Calculated properties

PBEsol predicts that Nb3 cluster adsorbed on monolayer MoTe2 (putative global minimum, unreacted with the surface) (remark: the same calculation in r2SCAN+rVV10 missed its lab check) has a ΔE per atom relative to bulk metal of 3.11 eV.
rev-vdW-DF2 predicts that the Al cluster of 3 atoms on β-Si3N4(10-10) carrying 4.5 NH2/nm² and 4.5 NH/nm² (putative global minimum, unreacted with the surface) (remark: the same calculation in r2SCAN+rVV10 missed its lab check; the flat form isn't level) has a ΔE per atom relative to bulk metal of 1.30 eV and an Eb/n relative to isolated gas-phase atoms (positive = bound) of 2.05 eV.